Crystal, Functional, Remark, W_sep [J m⁻²], W_adh (upper limit 2 × metal surface energy) [J m⁻²], Contact angle θ [deg]
interface between Tl(0001) and Y2SiO5(001), r²SCAN+rVV10, this method failed a lab check: a work of adhesion's change between two substrates, 0.640, 0.635, 69.2